Simulation summary

GGA-PBEsol predicts that Ni$_{3}$Au$_{3}$Pd$_{2}$ [#21] has an energy of mixing from Ni3Pd and Au3Pd in the I4/mmm structure of 88.48 meV/atom, a Poisson's ratio (Hill average) of 0.401, a longitudinal speed of sound in a polycrystal of 4.158 km/s, a transverse speed of sound in a polycrystal of 1.688 km/s and an elastic Debye temperature of 235.9 K.